Computed values

Ba$_4$AgGe(001) (space group C2/c, #15), 6.2 Å film
functional: HSE06
remark: doubtful: it includes the strain energy of another functional's geometry
surface energy γ: 0.2 J/m2

Y$_8$FeGa$_2$(110) (space group C2/m, #12), 14.3 Å film
functional: HSEsol
remark: doubtful: it includes the strain energy of another functional's geometry
surface energy γ: 1.1 J/m2